Simulation summary

## W₂MoHfSi₅ (#8)
LAK results
theoretical band gap: 0.00 eV